DFT results

| Formula | Symmetry | Case | expt. | Theory | Remark | Result |
|---|---|---|---|---|---|---|
| gadolinite (Y2Be2FeSi2O10) | - | 600 K | - | r²SCAN+U | - | median mean free path of heat-carrying phonons 17 nm; median group velocity of heat-carrying phonons 4.0 km/s; median phonon scattering time for heat-carrying modes 3.9 ps |
| delafossite YCuO2 | R-3m | holes | - | r²SCAN + spin-orbit coupling | - | S at carrier concentration 1e+18 cm⁻³ and T = 600 K 862 μV K⁻¹; S at carrier concentration 1e+19 cm⁻³ and T = 600 K 664 μV K⁻¹; S at carrier concentration 1e+20 cm⁻³ and T = 600 K 465 μV K⁻¹; S at carrier concentration 1e+21 cm⁻³ and T = 600 K 266 μV K⁻¹ |
| Ag5ScF8 | C2 | - | - | r²SCAN + spin-orbit coupling | The undoped crystal's own electrons and holes change the coefficient by 10 μV/K or more up to 10¹⁹ per cm³ at 900 K, and the second set's often at heavier doping and lower temperature too. Those values, of which some even have their sign reversed, hang on the gap, and on giving electrons and holes the same relaxation time. r2SCAN usually makes a gap too narrow. HSE06 gives these bands a gap of 2.71 eV; The holes are so heavy that they may hop rather than move in bands, which the calculation assumes | thermoelectric power of the undoped crystal along its lowest-resistivity direction at 900 K -704 μV K⁻¹; intrinsic thermopower along the second most conductive direction at 900 K -712 μV K⁻¹; intrinsic Seebeck coefficient along the least conductive principal axis at 900 K -714 μV K⁻¹ |
| tetragonal Cd5TeS4 | I-4m2, No. 119 | - | - | r²SCAN+rVV10 and r²SCAN | - | Raman shift of the strongest line 136 1/cm; percent of the area under the Raman spectrum due to the strongest band 29; differential Raman cross section per unit volume of the strongest line 310 ×10⁻⁹ per cm per sr; spectrally integrated Raman efficiency (all bands) 1100 ×10⁻⁹ per cm per sr; mean ε∞ 6.03 |
| hexagonal Sr3Ca3As4P2 | P-62m, No. 189 | 300 K | - | r²SCAN+rVV10 | - | phonon thermal conductivity in the a direction inside one 100 nm grain 2.1 W/(m·K); lattice contribution to the thermal conductivity along b within one grain of size 100 nm 2.1 W/(m·K); intragrain lattice thermal conductivity along c for a grain size of 100 nm 2.4 W/(m·K) |
| tetragonal SrZn2WN4 | I-42m, No. 121 | conduction electrons | - | HSE06 + spin-orbit coupling | - | largest ratio of power factor to scattering time at 300 K with a thermopower of at least 100 μV/K in magnitude 6.3 ×10¹⁰ W/(m K² s) |
| ferroelectric orthorhombic zirconium(IV) oxide | - | conduction electrons | - | HSE06 + spin-orbit coupling | - | S at carrier concentration 1e+18 cm⁻³ and T = 900 K -852 μV K⁻¹; S at carrier concentration 1e+19 cm⁻³ and T = 900 K -654 μV K⁻¹; S at carrier concentration 1e+20 cm⁻³ and T = 900 K -456 μV K⁻¹; S at carrier concentration 1e+21 cm⁻³ and T = 900 K -258 μV K⁻¹ |
| trigonal calcium hexafluoroplatinate(IV) | P-31c, No. 163 | - | - | DFT (r2SCAN) | without LO-TO splitting | highest Γ-point phonon frequency 641 1/cm |
| orthorhombic CoRu | Pmma, No. 51 | - | - | DFT (r2SCAN) | - | upper limit of the phonon spectrum 277 1/cm; ⟨ωph⟩ 195 1/cm; equivalent Debye temperature for the first phonon frequency moment 374 K; largest phonon band gap 0 1/cm; ZPVE 36.2 meV atom⁻¹; specific heat capacity at constant volume cV (T = 298 K) 0.289 J/(g K) |
| LaCu2O4 | C2/c | at 300 K | - | DFT (r2SCAN) | - | median mean free path of heat-carrying phonons 72 nm; median group velocity of heat-carrying phonons 2.9 km/s; median phonon scattering time for heat-carrying modes 22 ps |
| 9R-caesium nickel fluoride | - | - | - | r²SCAN+U | - | energy above the ground-state hull 0.0 meV atom⁻¹; theoretical density 5.09 g/cc |
| trigonal ZnNiSnF6 | P312, No. 149 | - | - | r²SCAN+U | without LO-TO splitting | highest Γ-point phonon frequency 443 1/cm |
| cubic HgZn3S4 | P-43m, No. 215 | - | - | DFT (r2SCAN) | - | strongest infrared line wavenumber 246 1/cm; maximum IR mode intensity 2159 km/mol; infrared intensity sum 2367 km/mol; largest ωLO among the polar modes 322 1/cm |
| Sr2GaGeN | P21/m | holes | - | r²SCAN + spin-orbit coupling | The undoped crystal's own electrons and holes change the coefficient by 10 μV/K or more up to 10¹⁸ per cm³ at 300 K, up to 10¹⁹ at 600 K and up to 10²⁰ at 900 K, and the second set's often at heavier doping and lower temperature too. Those values hang on the gap, and on giving electrons and holes the same relaxation time. r2SCAN usually makes a gap too narrow. HSE06 gives these bands a gap of 0.50 eV | largest ratio of power factor to scattering time at 300 K with a thermopower of at least 100 μV/K in magnitude 8.7 ×10¹⁰ W/(m K² s) |
| tetragonal silver lanthanum double molybdate | I-4, No. 82 | 300 K | - | DFT (r2SCAN) | - | frequency at 50% cumulative lattice thermal conductivity 47 1/cm; frequency at 90% cumulative lattice thermal conductivity 302 1/cm |
| trigonal BaCoO2 | P3121, No. 152 | - | - | r²SCAN+U | - | root-mean-square displacement of barium along the c axis at 298 K 0.097 angstrom; 298 K rms displacement ⟨u_⊥c²⟩^(1/2) of barium atoms 0.102 angstrom; root-mean-square displacement of cobalt along the c axis at 298 K 0.089 angstrom; 298 K rms displacement ⟨u_⊥c²⟩^(1/2) of cobalt atoms 0.087 angstrom; root-mean-square displacement of oxygen along the c axis at 298 K 0.111 angstrom; 298 K rms displacement ⟨u_⊥c²⟩^(1/2) of oxygen atoms 0.115 angstrom |
| monoclinic Sr3Co2NbO9 | C2, No. 5 | - | - | r²SCAN+U and HSE06 | - | C44 55.5 GPa; C55 81.2 GPa; C66 54.0 GPa; C15 14.1 GPa; C25 8.8 GPa; C35 5.8 GPa |
| monoclinic Mg2CdTe3 | Cc, No. 9 | conduction electrons | - | r²SCAN + spin-orbit coupling | - | S at carrier concentration 1e+18 cm⁻³ and T = 300 K -275 μV K⁻¹; S at carrier concentration 1e+19 cm⁻³ and T = 300 K -108 μV K⁻¹; S at carrier concentration 1e+20 cm⁻³ and T = 300 K -28 μV K⁻¹ |
| Ca3Ti2O7 | Cmc21 | - | refractive index = 2.16 (at 589 nm, along c) | DFT (r2SCAN) | - | electronic contribution to the dielectric constant 4.88; ε_ionic 67.1; RI 2.21; birefringence Δn 0.043; optical reflectivity at photon energies below Eg 0.142; αe 19.2 Å³ per formula unit |
| ErCo2B2 | I4/mmm | - | - | DFT (r2SCAN) | - | intrinsic resistivity at 300 K 13.0 μΩ cm |
| rhombohedral BaMnF6 | R-3m, No. 166 | - | - | hybrid DFT (HSE06) | - | electronic contribution to the dielectric constant 2.56; RI 1.60; birefringence Δn 0.049; optical reflectivity at photon energies below Eg 0.053; αe 9.00 Å³ per formula unit |
| In2HfO5 | Pnma | - | - | DFT (r2SCAN) | - | √⟨u_a²⟩ of In at 298 K 0.079 angstrom; b-axis RMS displacement of In at 298 K 0.072 angstrom; root-mean-square displacement of indium along the c axis at 298 K 0.077 angstrom; √⟨u_a²⟩ of Hf at 298 K 0.068 angstrom; b-axis RMS displacement of Hf at 298 K 0.051 angstrom; root-mean-square displacement of hafnium along the c axis at 298 K 0.066 angstrom |
| RhSi | Pnma | electrons | - | r²SCAN + spin-orbit coupling | The undoped crystal's own electrons and holes change the coefficient by 10 μV/K or more up to 10²¹ per cm³ at 300 K, up to 10²¹ at 600 K and up to 10²¹ at 900 K, and the second set's often at heavier doping and lower temperature too. Those values hang on the overlap, and on giving electrons and holes the same relaxation time. HSE06 gives these bands no gap | S at carrier concentration 1e+18 cm⁻³ and T = 600 K -20 μV K⁻¹; S at carrier concentration 1e+19 cm⁻³ and T = 600 K -20 μV K⁻¹; S at carrier concentration 1e+20 cm⁻³ and T = 600 K -20 μV K⁻¹; S at carrier concentration 1e+21 cm⁻³ and T = 600 K -22 μV K⁻¹ |
| CaSi2B2O8 | Pnma | - | bulk modulus = 113.6 GPa (danburite, single crystal, 298 K, pressure derivative fixed at 4, single-crystal X-ray diffraction) | DFT (r2SCAN) | - | rate of change of the top mode's frequency with pressure 5.7 cm-1/GPa; Grüneisen constant of the highest-frequency vibration 0.53; min. Grüneisen γ (modes ≥ 50 cm-1) -1.5; elastic bulk modulus 109 GPa |